DFT results

## LiZnN (space group P-43m)
LDA results
remark: doubtful
average high-frequency dielectric constant: 6.577

## orthorhombic Cd2ZnS2Se (space group Imm2), uniaxial [010] strain of -3.6%
PBEsol results
remark: doubtful
average high-frequency dielectric constant: 6.816
directionally averaged long-wavelength refractive index: 2.611